Simulation summary

Q: What does optB86b-vdW give for rhombohedral Sn₂GeAs₂ (R3̄m, #166)?
A: The ρ is 6.41 g cm⁻³, the E_hull (compound itself excluded from the hull) is 69 meV atom⁻¹ and the electronic DOS g(E_F) is 0.31 per eV per atom.

Q: What does r2SCAN give for monoclinic Re₈RuOs (C2, #5)?
A: The V/N is 14.5 Å^3/atom.

Q: What does r2SCAN give for tetragonal Ta₂VB₃O₁₂ (I4₁/amd, #141)?
A: The B_0 is 286 GPa.

Q: What does r2SCAN+rVV10 give for triclinic Sn₈Si₄TeSe₅S₁₀(100) surface (P1, #1)?
A: The surface formation energy is 0.32 J/m².

Q: What does r2SCAN give for hexagonal GdNb₃O₆ (P6₃22, #182)?
A: The B_0 is 168 GPa.

Task: estimate the r2SCAN result for monoclinic Sr₄Ag₂HgCd₃V₆O₂₄(110) surface (C2/c, #15).
Answer: surface formation energy 0.86 J/m²

Task: estimate the r2SCAN result for La3Ni4P4 (Immm).
Answer: V/N 17.3 Å^3/atom

Q: What does HSE06 give for orthorhombic PbHfO₄ (Cmmm, #65) (temperature: 300, grain: 20)?
A: The c-axis lattice thermal conductivity at 300 K from the Boltzmann transport equation with HSE06 is 30.60 W/mK.

Q: What does Boltzmann equation in the hybrid HSE06+D3 give for GeS2 (P42/nmc) (temperature: 300)?
A: The direction-averaged lattice thermal conductivity κ_lat at 300 K from the HSE06 phonon BTE is 25.08 W/mK, the lowest directional lattice thermal conductivity at 300 K from the Boltzmann transport equation with HSE06 is 1.53 W/mK, the ratio of largest to smallest principal lattice thermal conductivity at 300 K from the phonon Boltzmann equation at the HSE06 level is 24.05, the mean relative phonon linewidth at 300 K (BTE, HSE06) is 0.70 % and the HSE06 BTE fraction of phonon thermal conductivity arising from intermode tunneling at 300 K is 1.00 %.

Q: What does PBEsol give for PaMnC2 (P4/nmm)?
A: The shear modulus of elasticity is 125.3 GPa and the Young's modulus is 322 GPa.

Q: What does r2SCAN give for cubic ZnSeS (P2₁3, #198)?
A: The shear modulus of elasticity is 35 GPa and the Young's modulus is 90 GPa.

Task: estimate the r2SCAN+rVV10 result for monoclinic Bi₂Mo₃Te₃ (P2₁/m, #11).
Answer: ρ 7.57 g cm⁻³, E_hull (compound itself excluded from the hull) 52 meV atom⁻¹ and cohesive energy per atom 3.97 eV atom⁻¹

Q: What does r2SCAN, of the electrons alone, at long wavelengths give for tetragonal TaO₂Br (P4/mmm, #123)?
A: The birefringence Δn is 0.138 and the index of refraction is 2.079.

As measured, ZnSeO4 (phase not stated) has a formation enthalpy of -674 kJ/mol.
Q: What does r2SCAN+rVV10 give for ZnSeO4 (I-4)?
A: The E_f is -1.03 eV atom⁻¹.

Q: What does r2SCAN give for BePt4S5 (I-4m2)?
A: The E_f is -0.68 eV atom⁻¹.

Q: What does Boltzmann equation in r2SCAN+rVV10 give for tetragonal ZnBeTe₂ (P4̄m2, #115) (temperature: 300)?
A: The average lattice thermal conductivity at 300 K (r2SCAN+rVV10) is 21.4 W/mK, the 300 K lattice thermal conductivity (LTC) in the lowest-κ direction from r2SCAN Boltzmann transport calculations is 18.84 W/mK, the anisotropy factor κ_lat(max)/κ_lat(min) at T = 300 K from the BTE with the r2SCAN meta-GGA is 1.20, the r2SCAN BTE mode-averaged phonon linewidth normalized by frequency at 300 K is 0.50 % and the wave-like tunneling fraction of the lattice thermal conductivity at 300 K from the Boltzmann transport equation with r2SCAN is 0.00 %.